Relaxed structures from a DFT study of gaseous Hf(NMe2)3(OAc); name: (acetato)tris(dimethylamido)hafnium

They can include metastable forms and fragments. An ion may have rearranged or come apart. Learned potentials proposed many of the starting structures.

The neutral form of Hf(NMe2)3(OAc) (8 C, 21 H, 1 Hf, 3 N and 2 O atoms, singlet), relaxed in ωB97X-D3(BJ):
35
pbc="F F F"
Hf -0.042 0.106 0.149
C -2.256 -0.665 -1.939
N -1.577 -0.956 -0.693
C -2.057 -2.181 -0.083
H -2.095 -1.461 -2.695
H -3.35 -0.571 -1.793
H -1.896 0.284 -2.365
H -1.559 -2.361 0.884
H -1.876 -3.065 -0.725
H -3.145 -2.135 0.121
C 1.57 -2.253 1.234
N 1.637 -1.019 0.474
C 2.97 -0.764 -0.036
H 1.819 -3.138 0.615
H 2.27 -2.24 2.093
H 0.561 -2.407 1.648
H 3.309 -1.562 -0.727
H 3.713 -0.706 0.784
H 3 0.192 -0.58
C 0.931 0.715 -2.486
N 0.509 1.427 -1.293
C 0.585 2.862 -1.425
H 0.304 0.962 -3.365
H 1.985 0.93 -2.751
H 0.856 -0.38 -2.337
H 1.619 3.199 -1.639
H -0.055 3.231 -2.252
H 0.254 3.345 -0.495
O -0.808 -0.089 2.251
C -0.851 1.172 2.399
C -1.353 1.786 3.674
O -0.485 1.907 1.427
H -1.299 1.064 4.499
H -2.405 2.075 3.522
H -0.783 2.696 3.905

The cation of Hf(NMe2)3(OAc) (8 C, 21 H, 1 Hf, 3 N and 2 O atoms, charge +1, doublet), relaxed in ωB97X-D3(BJ):
35
pbc="F F F"
Hf 0.239 0.234 0.227
C -1.028 -1.665 -1.975
N -1.363 -1.053 -0.713
C -2.685 -1.348 -0.228
H -0.998 -2.763 -1.853
H -1.801 -1.436 -2.73
H -0.05 -1.32 -2.335
H -2.83 -0.945 0.781
H -2.86 -2.439 -0.237
H -3.43 -0.901 -0.914
C 1.52 -1.991 1.47
N 1.617 -1.201 0.246
C 2.694 -1.614 -0.636
H 1.344 -3.059 1.255
H 2.429 -1.901 2.089
H 0.669 -1.646 2.093
H 2.561 -2.66 -0.967
H 3.673 -1.539 -0.132
H 2.728 -0.974 -1.53
C 1.159 1.648 -2.479
N 0.342 1.523 -1.286
C -0.619 2.608 -1.111
H 0.537 1.645 -3.392
H 1.742 2.586 -2.468
H 1.872 0.812 -2.549
H -0.118 3.585 -0.998
H -1.325 2.67 -1.958
H -1.228 2.449 -0.198
O -1.242 0.448 1.827
C -0.45 1.196 2.51
C -0.863 1.779 3.818
O 0.691 1.434 1.995
H -1.589 1.127 4.319
H -1.352 2.747 3.615
H 0.016 1.965 4.448

The anion of Hf(NMe2)3(OAc) (8 C, 21 H, 1 Hf, 3 N and 2 O atoms, charge -1, doublet), relaxed in ωB97X-D3(BJ):
35
pbc="F F F"
Hf 0.044 0.126 0.358
C -2.297 -0.495 -1.729
N -1.543 -0.89 -0.569
C -2.065 -2.091 0.035
H -2.263 -1.259 -2.54
H -3.374 -0.333 -1.494
H -1.905 0.448 -2.141
H -1.503 -2.348 0.948
H -2.014 -2.968 -0.65
H -3.13 -1.981 0.34
C 1.783 -2.248 1.282
N 1.759 -1.086 0.425
C 3.012 -0.897 -0.258
H 1.937 -3.193 0.713
H 2.597 -2.192 2.04
H 0.839 -2.34 1.843
H 3.258 -1.743 -0.941
H 3.865 -0.808 0.452
H 2.989 0.024 -0.86
C 0.872 0.73 -2.505
N 0.582 1.375 -1.248
C 0.705 2.807 -1.326
H 0.189 1.058 -3.322
H 1.908 0.929 -2.861
H 0.765 -0.367 -2.416
H 1.734 3.125 -1.613
H 0.017 3.247 -2.083
H 0.469 3.253 -0.349
O -0.547 -0.161 2.34
C -0.558 1.187 2.6
C -1.744 1.703 3.37
O -0.212 1.887 1.476
H -1.878 1.131 4.302
H -2.673 1.598 2.765
H -1.615 2.77 3.613

The neutral form of Hf(NMe2)2(OAc) (6 C, 15 H, 1 Hf, 2 N and 2 O atoms, doublet), relaxed in ωB97X-D3(BJ):
26
pbc="F F F"
Hf -0.073 -0.452 -0.194
C -1.3 -1.265 2.407
N -0.19 -0.515 1.838
C 0.586 0.163 2.856
H -0.946 -2.056 3.096
H -1.89 -1.758 1.616
H -1.992 -0.611 2.973
H -0.045 0.845 3.46
H 1.384 0.768 2.399
H 1.059 -0.554 3.557
C 2.03 1.449 -1.668
N 1.671 0.463 -0.673
C 2.81 0.012 0.112
H 2.457 2.359 -1.202
H 2.786 1.055 -2.375
H 1.144 1.744 -2.249
H 3.27 0.838 0.69
H 2.505 -0.767 0.835
H 3.597 -0.432 -0.527
O -0.894 0.209 -2.248
C -2.035 -0.219 -1.92
C -3.212 -0.143 -2.849
O -2.183 -0.731 -0.752
H -3.61 -1.157 -3.005
H -4.006 0.45 -2.37
H -2.926 0.306 -3.807

The cation of Hf(NMe2)2(OAc) (6 C, 15 H, 1 Hf, 2 N and 2 O atoms, charge +1, singlet), relaxed in ωB97X-D3(BJ):
26
pbc="F F F"
Hf -0.041 0.124 0.03
C -1.708 -0.674 2.229
N -0.303 -0.402 1.914
C 0.599 -0.596 3.044
H -1.853 -1.721 2.544
H -2.349 -0.505 1.342
H -2.076 -0.007 3.025
H 0.334 0.078 3.876
H 1.638 -0.385 2.751
H 0.55 -1.635 3.409
C 1.812 1.046 -1.954
N 1.779 0.615 -0.554
C 3.087 0.622 0.09
H 2.189 2.078 -2.048
H 2.442 0.378 -2.565
H 0.795 1.033 -2.394
H 3.518 1.637 0.09
H 3.006 0.286 1.135
H 3.784 -0.053 -0.434
O -1.701 0.927 -1.042
C -1.879 -0.195 -1.653
C -2.952 -0.361 -2.668
O -1.067 -1.144 -1.357
H -3.175 -1.423 -2.826
H -3.844 0.204 -2.368
H -2.585 0.073 -3.614

The anion of Hf(NMe2)2(OAc) (6 C, 15 H, 1 Hf, 2 N and 2 O atoms, charge -1, singlet), relaxed in ωB97X-D3(BJ):
26
pbc="F F F"
Hf -0.202 -0.026 -0.187
C -1.221 -1.407 2.421
N -0.303 -0.457 1.844
C 0.499 0.206 2.84
H -0.697 -2.214 2.98
H -1.82 -1.892 1.633
H -1.93 -0.926 3.132
H -0.121 0.74 3.594
H 1.154 0.959 2.371
H 1.147 -0.506 3.402
C 2.14 1.456 -1.624
N 1.757 0.548 -0.573
C 2.894 0.036 0.151
H 2.684 2.347 -1.237
H 2.805 0.971 -2.376
H 1.249 1.824 -2.159
H 3.464 0.844 0.666
H 2.57 -0.689 0.917
H 3.613 -0.493 -0.513
O -1.019 0.19 -2.307
C -2.172 -0.173 -1.922
C -3.313 -0.224 -2.912
O -2.383 -0.463 -0.705
H -4.02 -1.02 -2.637
H -3.843 0.741 -2.866
H -2.933 -0.371 -3.932
